First-principles data

Co$_{2}$Ti$_{3}$O$_{8}$ (space group R$\bar{3}$m, rhombohedral); r2SCAN+U; shear modulus μ: 55 GPa; elastic modulus: 146 GPa
Ag$_{3}$CrF$_{6}$ (space group R$\bar{3}$, rhombohedral); DFT (r2SCAN); shear modulus μ: 12 GPa; elastic modulus: 34 GPa
TaNiSi (space group F$\bar{4}$3m, cubic); DFT (r2SCAN); shear modulus μ: 81 GPa; elastic modulus: 215 GPa
CoPt$_{2}$Al$_{6}$ (space group Immm, orthorhombic); DFT (r2SCAN); shear modulus μ: 46 GPa; elastic modulus: 124 GPa
Mn$_{3}$Nb$_{8}$O$_{16}$ (space group Pmna, orthorhombic); r2SCAN+U; shear modulus μ: 61 GPa; elastic modulus: 159 GPa
Ca5Sn2As6 (space group Pbam); r2SCAN+rVV10; shear modulus μ: 28 GPa; elastic modulus: 71 GPa
Sr$_{2}$CaB$_{2}$N$_{4}$ (space group R$\bar{3}$m, rhombohedral); DFT (r2SCAN); shear modulus μ: 40 GPa; elastic modulus: 104 GPa
BaMo4N6 (space group Pmm2); DFT (r2SCAN); shear modulus μ: 73 GPa; elastic modulus: 195 GPa
NaHf$_{3}$N$_{4}$ (space group P6$_{3}$/mmc, hexagonal); DFT (r2SCAN); shear modulus μ: 108 GPa; elastic modulus: 267 GPa
Ac3MgIr (space group Cmcm); r2SCAN+rVV10; shear modulus μ: 13 GPa; elastic modulus: 35 GPa
Hf9Re4B (space group P63/mmc); DFT (r2SCAN); shear modulus μ: 79 GPa; elastic modulus: 207 GPa
Pa$_{2}$ZrN$_{3}$ (space group P$\bar{3}$m1, trigonal); DFT (r2SCAN); shear modulus μ: 123 GPa; elastic modulus: 315 GPa
Mg2Al7 (space group P-31m); DFT (r2SCAN); shear modulus μ: 32 GPa; elastic modulus: 84 GPa
LaNi$_{4}$Cd (space group F$\bar{4}$3m, cubic); DFT (r2SCAN); shear modulus μ: 49 GPa; elastic modulus: 129 GPa
LaBi$_{2}$Cu$_{3}$O$_{3}$S$_{3}$ (space group Pmmn, orthorhombic); DFT (r2SCAN); shear modulus μ: 41 GPa; elastic modulus: 108 GPa
LiFeIr$_{2}$ (space group Fm$\bar{3}$m, cubic); DFT (r2SCAN); shear modulus μ: 105 GPa; elastic modulus: 271 GPa
Cs$_{2}$KLuH$_{6}$ (space group Fm$\bar{3}$m, cubic); DFT (r2SCAN); shear modulus μ: 13 GPa; elastic modulus: 31 GPa
zinc-blende ZnSe (space group F-43m); r2SCAN+rVV10; shear modulus μ: 30 GPa; elastic modulus: 78 GPa; vs experiment: shear modulus = 29.1 GPa, Young's modulus = 67.2 GPa (cubic)
HgAl$_{4}$ (space group P2$_{1}$/m, monoclinic); DFT (r2SCAN); shear modulus μ: 16 GPa; elastic modulus: 43 GPa
NaCaScGeO$_{5}$ (space group Cmme, orthorhombic); DFT (r2SCAN); shear modulus μ: 53 GPa; elastic modulus: 136 GPa
Y$_{2}$Hf$_{7}$N$_{10}$ (space group C2/m, monoclinic); DFT (r2SCAN); shear modulus μ: 117 GPa; elastic modulus: 291 GPa
orthorhombic tin difluoride; DFT (r2SCAN); shear modulus μ: 5 GPa; elastic modulus: 14 GPa; vs experiment: SnF2 (monoclinic, C2/c): shear modulus = 12.06 GPa (single crystal, 293 K, Hill average of single-crystal constants, ultrasonic pulse)
Ni$_{6}$RhCu (space group Fm$\bar{3}$m, cubic); DFT (r2SCAN); shear modulus μ: 97 GPa; elastic modulus: 252 GPa
Hf7Al2C5 (space group R-3m); DFT (r2SCAN); shear modulus μ: 138 GPa; elastic modulus: 326 GPa
Cs$_{2}$Ba$_{3}$Ag$_{3}$Au$_{15}$ (space group R3m, rhombohedral); r2SCAN+rVV10; shear modulus μ: 15 GPa; elastic modulus: 39 GPa
Ca5Si3 (space group I4/mcm); DFT (r2SCAN); shear modulus μ: 31 GPa; elastic modulus: 76 GPa
SrLa2O4 (space group I-42d); DFT (r2SCAN); shear modulus μ: 30 GPa; elastic modulus: 83 GPa
CsPd2Si2 (space group I4/mmm); DFT (r2SCAN); shear modulus μ: 11 GPa; elastic modulus: 31 GPa
Li$_{2}$SrCu$_{2}$N$_{2}$ (space group P4/mbm, tetragonal); DFT (r2SCAN); shear modulus μ: 46 GPa; elastic modulus: 117 GPa
BaBeTe$_{2}$ (space group I4/mcm, tetragonal); r2SCAN+rVV10; shear modulus μ: 29 GPa; elastic modulus: 71 GPa
TlMo(PO$_{4}$)$_{3}$ (space group R$\bar{3}$, rhombohedral); DFT (r2SCAN); shear modulus μ: 28 GPa; elastic modulus: 71 GPa
Ti$_{2}$CrC$_{3}$ (space group P6$_{3}$/mmc, hexagonal); DFT (r2SCAN); shear modulus μ: 197 GPa; elastic modulus: 475 GPa